Calculations on Be₄O₃(SeO₄) (space group P1) with HSE yield a calculated energy band gap of 5.2 eV.
With r²SCAN, we obtain for a (311̄)-oriented Ti₂Mo₂C₃ surface (space group C2/m) a surface energy γ of 2.0 J m-2.